Relaxed structures from a DFT study of As on B's site next to interstitial H in BAs (F-43m)

They can include metastable forms, forms that only their symmetry keeps from distorting, and reference structures, such as a clean host or a free molecule. Many lattices were held, and may come from another functional. Learned potentials proposed many of the starting structures, and made any amorphous part.

A supercell with the defect (33 As, 31 B and 1 H atoms, net moment 1 μB), relaxed in r2SCAN:
65
Lattice="0 9.569 0 -9.569 0 0 0 0 9.569" pbc="T T T"
B -4.785 0 0.003
B -2.388 2.396 0
B -0.001 4.783 0.001
B -7.18 7.173 0.001
As -8.372 1.158 1.167
As -3.586 1.199 1.199
As -5.955 3.585 1.165
As -1.195 3.59 1.202
As -8.379 5.974 1.202
As -3.627 5.982 1.167
As -5.987 8.366 1.198
As -1.199 8.398 1.165
B -7.117 4.793 2.348
B -9.561 7.236 2.348
B -2.388 0.006 2.391
B -9.552 2.344 2.352
B -4.778 2.396 2.391
B -2.441 4.802 2.352
B -4.791 7.18 2.389
B -7.173 9.562 2.389
As -8.112 3.362 3.404
As -1.423 6.242 3.404
As -5.951 1.164 3.59
As -1.194 1.19 3.595
As -3.595 3.591 3.595
H -1.055 3.729 3.603
As -5.979 5.981 3.594
As -8.372 8.374 3.594
As -3.62 8.403 3.59
As -0.167 4.618 4.563
B -7.101 2.334 4.801
B -2.443 2.341 4.802
B -4.787 4.785 4.787
B -7.168 7.186 4.786
B -2.45 7.253 4.801
B -4.793 9.56 4.783
B 0.001 9.566 4.787
As -8.369 1.189 5.983
As -3.621 1.164 5.991
As -5.976 3.586 5.993
As -3.596 5.985 5.983
As -5.983 8.371 5.974
As -1.198 8.377 5.993
As -8.298 6.055 6.085
As -1.368 3.417 6.185
B -9.552 2.358 7.225
B -4.786 2.388 7.184
B -7.159 4.788 7.201
B -2.426 4.802 7.225
B -9.565 7.194 7.201
B -4.792 7.177 7.175
B -7.177 9.562 7.175
B -2.396 9.568 7.184
As -5.984 1.19 8.373
As -1.2 1.175 8.394
As -8.369 3.588 8.384
As -3.61 3.585 8.394
As -5.979 5.973 8.38
As -1.196 5.985 8.384
As -8.38 8.375 8.38
As -3.595 8.369 8.373
B -7.174 2.387 9.564
B -4.789 4.794 9.553
B -2.398 7.18 9.564
B -9.559 9.565 9.553

A supercell with the defect (33 As, 31 B and 1 H atoms, net moment 1 μB), relaxed in HSE06:
65
Lattice="0 9.569 0 -9.569 0 0 0 0 9.569" pbc="T T T"
B -4.784 0 0.003
B -2.388 2.397 0
B -0.001 4.783 0.001
B -7.181 7.173 0.001
As -8.372 1.158 1.168
As -3.586 1.199 1.2
As -5.955 3.585 1.166
As -1.195 3.59 1.202
As -8.38 5.974 1.202
As -3.627 5.982 1.168
As -5.987 8.366 1.198
As -1.2 8.398 1.166
B -7.118 4.793 2.348
B -9.561 7.236 2.348
B -2.388 0.006 2.392
B -9.552 2.344 2.352
B -4.778 2.397 2.392
B -2.44 4.801 2.352
B -4.791 7.18 2.39
B -7.173 9.563 2.39
As -8.112 3.359 3.403
As -1.426 6.241 3.403
As -5.951 1.164 3.59
As -1.193 1.191 3.596
As -3.594 3.592 3.596
H -1.062 3.723 3.594
As -5.98 5.981 3.595
As -8.372 8.374 3.595
As -3.621 8.403 3.59
As -0.168 4.616 4.557
B -7.1 2.333 4.802
B -2.44 2.344 4.8
B -4.787 4.786 4.787
B -7.168 7.186 4.787
B -2.451 7.253 4.802
B -9.568 9.566 4.787
B -4.793 9.561 4.784
As -8.368 1.187 5.984
As -3.62 1.165 5.991
As -5.976 3.586 5.994
As -3.597 5.985 5.984
As -5.983 8.371 5.975
As -1.198 8.378 5.994
As -8.3 6.053 6.084
As -1.366 3.418 6.183
B -2.396 0 7.184
B -9.551 2.359 7.224
B -4.785 2.389 7.184
B -7.158 4.788 7.202
B -2.426 4.803 7.224
B -9.566 7.195 7.202
B -4.792 7.178 7.176
B -7.176 9.562 7.176
As -5.984 1.19 8.374
As -1.2 1.175 8.394
As -8.368 3.588 8.385
As -3.609 3.585 8.394
As -5.979 5.974 8.38
As -1.196 5.985 8.385
As -8.38 8.374 8.38
As -3.595 8.37 8.374
B -7.173 2.387 9.565
B -4.789 4.794 9.553
B -2.397 7.18 9.565
B -9.56 9.565 9.553

A supercell with the defect (33 As, 31 B and 1 H atoms, net moment 1 μB), relaxed in PBEsol:
65
Lattice="0 9.569 0 -9.569 0 0 0 0 9.569" pbc="T T T"
B -4.784 0.001 0.003
B -0.001 4.783 0.001
B -7.18 7.174 0
As -8.373 1.16 1.17
As -3.585 1.199 1.2
As -5.955 3.584 1.165
As -1.196 3.589 1.2
As -8.379 5.975 1.2
As -3.625 5.98 1.17
As -5.987 8.367 1.198
As -1.201 8.398 1.165
B -7.116 4.798 2.346
B -9.555 7.237 2.346
B -2.387 0.006 2.392
B -9.559 2.351 2.357
B -4.778 2.397 2.392
B -2.433 4.794 2.357
B -4.789 7.181 2.389
B -7.172 9.565 2.389
As -8.108 3.362 3.4
As -1.422 6.246 3.4
As -5.95 1.165 3.59
As -1.194 1.19 3.596
As -3.594 3.591 3.596
H -1.074 3.71 3.575
As -5.977 5.983 3.594
As -8.371 8.376 3.594
As -3.62 8.404 3.59
As -0.166 4.619 4.573
B -7.1 2.335 4.803
B -2.442 2.343 4.796
B -4.787 4.786 4.787
B -7.168 7.186 4.783
B -2.449 7.254 4.803
B -9.568 9.567 4.787
B -4.793 9.56 4.784
As -8.368 1.189 5.983
As -3.621 1.164 5.992
As -5.975 3.587 5.994
As -3.596 5.986 5.983
As -5.984 8.37 5.975
As -1.198 8.379 5.994
As -8.3 6.054 6.083
As -1.378 3.406 6.196
B -2.396 -0.001 7.184
B -9.549 2.357 7.226
B -4.785 2.389 7.184
B -7.158 4.786 7.201
B -2.427 4.805 7.226
B -9.568 7.195 7.201
B -4.791 7.178 7.175
B -7.176 9.563 7.175
As -5.985 1.19 8.375
As -1.201 1.173 8.395
As -8.368 3.588 8.385
As -3.611 3.583 8.395
As -5.979 5.975 8.38
As -1.196 5.985 8.385
As -8.379 8.375 8.38
As -3.594 8.369 8.375
B -7.175 2.387 9.565
B -2.389 2.396 9.567
B -4.789 4.795 9.553
B -2.397 7.179 9.565
B -9.559 9.565 9.553

A supercell with the defect (33 As, 31 B and 1 H atoms, net moment 1 μB), relaxed in RPBE:
65
Lattice="0 9.569 0 -9.569 0 0 0 0 9.569" pbc="T T T"
B -4.784 0 0.003
B -0.001 4.783 0.001
B -7.18 7.174 0
As -8.372 1.159 1.169
As -3.585 1.199 1.199
As -5.955 3.584 1.165
As -1.196 3.589 1.2
As -8.378 5.975 1.2
As -3.625 5.981 1.169
As -5.987 8.367 1.198
As -1.2 8.399 1.165
B -7.116 4.799 2.345
B -9.554 7.238 2.345
B -2.387 0.006 2.392
B -9.559 2.348 2.355
B -4.778 2.397 2.392
B -2.436 4.795 2.355
B -4.789 7.181 2.389
B -7.172 9.564 2.389
As -8.106 3.36 3.396
As -1.424 6.248 3.396
As -5.95 1.165 3.589
As -1.194 1.191 3.596
As -3.594 3.591 3.595
H -1.071 3.714 3.585
As -5.977 5.983 3.594
As -8.37 8.376 3.594
As -3.62 8.404 3.589
As -0.165 4.619 4.57
B -7.1 2.335 4.804
B -2.443 2.342 4.798
B -4.787 4.786 4.787
B -7.168 7.186 4.784
B -2.449 7.253 4.804
B -4.794 9.56 4.785
B 0.001 9.567 4.787
As -8.369 1.189 5.983
As -3.621 1.163 5.993
As -5.975 3.587 5.994
As -3.595 5.985 5.983
As -5.984 8.37 5.976
As -1.197 8.379 5.994
As -8.3 6.054 6.082
As -1.377 3.407 6.196
B -9.549 2.357 7.227
B -4.785 2.389 7.185
B -7.159 4.786 7.201
B -2.428 4.805 7.227
B -9.568 7.195 7.201
B -4.791 7.177 7.175
B -7.176 9.563 7.175
B -2.396 9.568 7.185
As -5.985 1.19 8.374
As -1.201 1.174 8.395
As -8.368 3.588 8.385
As -3.611 3.584 8.395
As -5.979 5.975 8.379
As -1.196 5.986 8.385
As -8.378 8.374 8.379
As -3.594 8.369 8.374
B -7.174 2.387 9.565
B -2.388 2.396 9.568
B -4.789 4.795 9.553
B -2.398 7.179 9.565
B -9.559 9.564 9.553
